First-principles data

Within hybrid DFT (HSE06), a complex of a Zn substitutional on Al and a Ge substitutional on Al (ZnAl–GeAl) in alpha-alumina (R-3c) (charge +1, spin 1/2, about C1 symmetry, nucleus: O with 3 Al at 1.86 to 1.96 Å and 1 Zn at 2.08 Å, with the most spin) is found to have an isotropic ¹⁷O hyperfine coupling a of -27.3 MHz, an axial ¹⁷O hyperfine coupling b (A∥ = a + 2b) of -35.4 MHz, a quadrupole coupling eQVzz/h of ¹⁷O of -3.39 MHz, a field-gradient asymmetry η of 0.74, a net spin on the atom (in its Voronoi cell) of 0.212 electrons and a net s spin on the atom (in its PAW sphere) of 0.005 electrons.
a vacancy of O at the 180° domain wall on (010) in polar orthorhombic (Pca21) Hf0.5Zr0.5O2 (with the tetragonal pattern kept and the polar layers in register, cations ordered in planes that alternate along c, at -2% biaxial strain across the polar axis, charge 0, defect at (0.25, 0.75, 0.25) of the non-polar parent's cell, 3-fold O site, one defect per 53 Å² of wall) was studied in r²SCAN on r²SCAN+rVV10 geometries (remark: not checked against measurements), where its binding energy to the wall (positive if they attract) equals 0.149 eV and its size of its energy difference between the two domains equals 0.036 eV.
Within DFT (r2SCAN), osmium impurity atoms dissolved in iridium monosilicide (Pnma) (chemical-potential range limited by precipitation of the pure elements or by vacancies forming spontaneously, without other compounds as competing phases) (remark: not checked against measurements) is found to have an equilibrium activation energy of diffusion as an interstitial, from its most stable site (Ir-rich) of 4.04 eV and an equilibrium activation energy of diffusion as an interstitial, from its most stable site (Si-rich) of 5.50 eV.
Interstitial H (charge +1; 2.9 Å into the 4H-SiC from the interface; nearest its centre are H at 0.0 Å, C at 1.1 Å and Si at 1.7 Å) in a stack of SiO2/4H-SiC(1-100) interface was studied in PBEsol on HSE06 geometries (remark: atoms' shifts narrowly missed their lab check; one small model of the interface), where its initial-state C 1s binding-energy shift caused by the defect (one atom 1.1 Å from the defect's centre) equals 0.72 eV, its initial-state Si 2p binding-energy shift caused by the defect (one atom 1.7 Å from the defect's centre) equals 1.38 eV, its initial-state C 1s binding-energy shift caused by the defect (one atom 2.2 Å from the defect's centre) equals 0.93 eV, its initial-state Si 2p binding-energy shift caused by the defect (mean over 2 atoms 2.3 Å from the defect's centre) equals 0.33 eV, its initial-state Si 2p binding-energy shift caused by the defect (one atom 2.6 Å from the defect's centre) equals 0.40 eV and its initial-state C 1s binding-energy shift caused by the defect (one atom 2.7 Å from the defect's centre, the lower in value of 2 sorts there) equals 0.80 eV.
The band of the wag of CH2 bonded to C and S (mixed with the rock of CH3 bonded to C; one mode per cell) at the reacting site after the step EtSH → SEt* + H* (EtSH dissociates at a bond to H) on pristine W(110) (cell area 1.1 nm²) was studied in DFT (PBEsol) (remark: such values missed their lab check in r2SCAN+rVV10; the product may have lower forms), where its harmonic wavenumber equals 1181 cm-1.
Within r²SCAN with a full core hole, an O atom (neighbours Ga at 1.85 Å (which has 4 O), Ga at 2.08 Å (5 O), In at 2.12 Å (5 O); 2.16 Å from the defect) at an O vacancy (charge +2; the missing O was bonded to 1 In and 3 Ga; nearest metals In at 2.0 Å, Ga at 2.3 Å, Ga at 2.3 Å, Ga at 2.6 Å and Ga at 3.4 Å) in In-Ga-Zn oxide (amorphous, 1:2:1 metal atomic ratio) (remark: such values missed their lab check; a learned potential made the glass; includes a lasting rearrangement of the glass) is found to have a shift of the onset of the O K-edge absorption (relative to the same atom without the defect) of -0.78 eV and a shift of the centroid of the O K-edge absorption (relative to the same atom without the defect) of -0.37 eV.
an isolated In adatom on Ir(111) (unreacted on the surface) was studied in DFT (PBEsol) (remark: the same calculation in r2SCAN+rVV10 missed its lab check), where its binding energy against the free atom (positive if bound) equals 3.59 eV.
Within rev-vdW-DF2, SiHCl3 adsorbed on Si-terminated MnP-type RhSi(011) (axes b < a < c) precovered with 20.2 Rh per nm² (1.58 nm² cell) (remark: an adsorbed state may be short-lived; it may split as it lands) is found to have a shortest bond from adsorbate Cl to surface Rh of 2.46 Å, a longest Cl-Si bond length within the adsorbate of 2.08 Å and a Si-H bond length within the adsorbate of 1.48 Å.
Within TASK on r²SCAN geometries, AlAs (F-43m) at a substitutional Cd doping level of 6.8×10²⁰ cm⁻³ (Al-site dopant fraction x = 3.12%) (periodic dopants in the neutral charge state, lattice vectors of the r2SCAN-relaxed undoped host, spin-orbit effects omitted) (remark: not checked against measurements) is found to have a shift on doping of the lowest level into which the valence band edge splits of -0.413 eV, a spectral weight of the lowest level into which the valence band edge splits of 17 %, a shift on doping of the second-lowest level into which the valence band edge splits of 0.157 eV and a spectral weight of the second-lowest level into which the valence band edge splits of 81 %.
An ordered alloy with P substituting for 1 of 16 Mo atoms in molybdenum (Im-3m) (neutral Mo15P supercell, space group Pm-3m, uniaxial tension along [100], transverse stresses relaxed) was studied in DFT (r2SCAN), where its strain energy (at 1% tensile strain) equals 1.5 meV/atom, its strain energy (at 2.5% tensile strain) equals 9.2 meV/atom, its strain energy (at 5% tensile strain) equals 34.8 meV/atom, its strain energy (at 7.5% tensile strain) equals 73.2 meV/atom, its strain energy (at 10% tensile strain) equals 121.4 meV/atom and its strain energy (at 12.5% tensile strain) equals 175.8 meV/atom.
Within DFT (r2SCAN), B on Al's site next to Ge on Al's site in wurtzite AlN (P63mc) (charge +1, Cs symmetry, local vibrational mode: the 2nd highest of 2, in a phonon gap) is found to have a share of the mode's kinetic energy (on an N 1.65 Å from the defect's B, the higher in share of 2 such) of 0.23, a share of the mode's kinetic energy (on an N 1.65 Å from the defect's B, the lower in share of 2 such) of 0.22, a share of the mode's kinetic energy (on the defect's B) of 0.12 and a share of the mode's kinetic energy (on an N 1.79 Å from the defect's B) of 0.06.
Within hybrid DFT (HSE06), C on O's site next to La on Hf's site in HfZrO4 (Pc) (an ordered alloy, in its lowest form at each charge) (remark: the pair may not be bound; not checked against measurements) is found to have a lowest principal value of the elastic dipole (positive if it expands the crystal) (charge -3, Fermi level at the valence band top) of 22.7 eV, a middle principal value of the elastic dipole (positive if it expands the crystal) (charge -3, Fermi level at the valence band top) of 35.8 eV and a highest principal value of the elastic dipole (positive if it expands the crystal) (charge -3, Fermi level at the valence band top) of 43.2 eV.
Within G0W0@ωB97X-D3(BJ)//ωB97X-D3(BJ), gaseous IrO2Br (name: bromodioxoiridium) (remark: not checked against measurements) is found to have a binding energy of occupied level 13 (counted from the highest, with levels of like energy grouped) of 29.7 eV and a binding energy of occupied level 14 (counted from the highest, with levels of like energy grouped) of 31.2 eV.
Fe on Ga's site next to Sc on Ga's site in wurtzite GaN (P63mc) (charge 0, spin 5/2, about C1 symmetry, nucleus: N with 3 Ga at 1.94 to 1.95 Å and 1 Fe at 1.97 Å, 1.97 Å from the atom with the most spin, mean of 2 alike) was studied in PBEsol on HSE06 geometries, where its isotropic ¹⁴N hyperfine coupling a equals 4.31 MHz, its axial ¹⁴N hyperfine coupling b (A∥ = a + 2b) equals 0.94 MHz, its quadrupole coupling eQVzz/h of ¹⁴N equals -0.71 MHz and its net spin on the atom (in its Voronoi cell) equals 0.197 electrons.
Cl on C's site next to interstitial F in 4H-SiC (P63mc) (4H polytype, charge +1, spin 1/2, on the hexagonal site of C, about C1 symmetry, nucleus: Cl with 4 Si at 2.06 to 2.55 Å and 1 F at 2.18 Å, part of the defect, 2.55 Å from the atom with the most spin) was studied in PBEsol on HSE06 geometries, where its quadrupole coupling eQVzz/h of ³⁵Cl equals -16.0 MHz and its net spin on the atom (in its Voronoi cell) equals 0.025 electrons.
Within PBEsol on HSE06 geometries, C on N's site next to C on N's site in Si2N2O (Cmc21) (charge -1, spin 1/2, about C1 symmetry, nucleus: C with 3 Si at 1.78 to 1.80 Å, part of the defect and with the most spin) is found to have an isotropic ¹³C hyperfine coupling a of 28.3 MHz, an axial ¹³C hyperfine coupling b (A∥ = a + 2b) of 45.8 MHz and a net spin on the atom (in its Voronoi cell) of 0.533 electrons.
gaseous Zn(OtBu)2 (name: bis(tert-butoxo)zinc) was studied in binary-encounter-Bethe (BEB) theory on G0W0 levels//ωB97X-D3(BJ) (remark: not checked against measurements), where its total electron-impact ionization cross section at 10 eV equals 0.0539 Å², its total electron-impact ionization cross section at 12 eV equals 0.715 Å², its total electron-impact ionization cross section at 15 eV equals 3.18 Å², its total electron-impact ionization cross section at 20 eV equals 9.33 Å², its total electron-impact ionization cross section at 30 eV equals 18.6 Å² and its total electron-impact ionization cross section at 50 eV equals 26.7 Å².
An In atom (bonded to 6 O; 3.69 Å from the defect) at two interstitial H from a split H2 (charge 0; as one H on metal and a hydroxyl; the metals nearest to either H are Zn at 1.7 Å, Zn at 1.8 Å, Zn at 2.2 Å, In at 2.6 Å and In at 2.8 Å) in In-Ga-Zn oxide (amorphous, 2:1:3 metal atomic ratio) was studied in LAK on r²SCAN geometries (remark: such values missed their lab check, which had only other elements; a learned potential made the glass; the sign means little, as η is near 1), where its quadrupole coupling C_Q of ¹¹⁵In equals 91 MHz.
the aqueous-phase oxidation of SiH(OH)2-SiH3 (a model cluster for silicon) by ClO⁻ at the Si-Si bond (3 extra explicit H2O, [etchant] = 1 M, one-step oxidation, not the lowest path found) was studied in PBE0-D3(BJ)/SMD//B3LYP-D4 (remark: this method missed its lab check; rough, as a constrained structure stands in for a saddle; only the oxidant's O transfer was searched, and its Cl transfer may be much faster), where its Gibbs energy barrier at 25 °C (largest rise from the reactants or any minimum reached first) equals 41.8 kJ/mol.
Within r²SCAN with semicore states, a Zn atom (bonded to 5 O at 1.96 to 2.26 Å) in In-Ga-Zn oxide (amorphous, 1:4:1 metal atomic ratio) (quenched, defect-free, sample ID 8) (remark: such values missed their lab check; a learned potential made the glass) is found to have a quadrupole coupling C_Q of ⁶⁷Zn of -29.5 MHz.
Within optB88-vdW//rev-vdW-DF2, the reaction Ni(CH2CHCH)* → Ni* + CH2CHCH* on Ni/Si-terminated NiSi(010) (axes b < a < c) (remark: the same calculation in rev-vdW-DF2 missed its lab check) is found to have an activation barrier from the adsorbed reactant of 0.78 eV.
Within r²SCAN+rVV10, one triplet O2 molecule in amorphous Ga2O3 (at one cell's lowest site, centred 2.13 Å from the nearest atom of the undisturbed glass, closest contact O to O 2.50 Å, at rest) (remark: a learned potential made the glass; bonds of the glass change; the search can miss sites where the gas takes an electron or reacts) is found to have a harmonic wavenumber of the guest with the glass held still (highest mode) of 1590 cm-1, a harmonic wavenumber of the guest with the glass held still (2nd highest mode) of 260 cm-1, a harmonic wavenumber of the guest with the glass held still (3rd highest mode) of 210 cm-1, a harmonic wavenumber of the guest with the glass held still (4th highest mode) of 190 cm-1, a harmonic wavenumber of the guest with the glass held still (5th highest mode) of 150 cm-1 and a harmonic wavenumber of the guest with the glass held still (6th highest mode) of 120 cm-1.
The reaction GeH3Cl(g) → GeH3* + Cl* (dissociative adsorption) at the two atoms of one dimer (bare Ge and bare Ge) on otherwise H-covered Ge(001)-2×1 (2.56 nm² cell) was studied in r²SCAN+rVV10 (remark: not checked against measurements), where its adsorption energy before reaction (negative if bound) equals -0.64 eV and its reaction energy (from the separated reactants to the product) equals -2.03 eV.
A surface Hf atom (bonded to 7 O; 3.1 Å below the adsorbate-free surface's top heavy atom) beside intact adsorbed TiF4 on amorphous HfO2 with 6.7 OH per nm² (coverage 0.84 per nm²) was studied in PBEsol ΔSCF on r²SCAN+rVV10 geometries (remark: its lab check passed, but had no case like this; one small patch, and a learned potential made the glass; partly dissociated, with a bond stretched by over 18%; a bond of the surface opens; less sure for a transition metal in a compound), where its core-level Hf 4f7/2 binding-energy shift (relative to the substrate's own line) equals 0.50 eV.